{"formula": "Ti5Ni7", "sg": "P-3m1", "case": "Cu substituting for Ni (12-fold site), 1 in 21", "xc": "HSE06 hybrid DFT", "density of states within about 0.4 eV of the Fermi energy [states/eV per atom]": 0.780}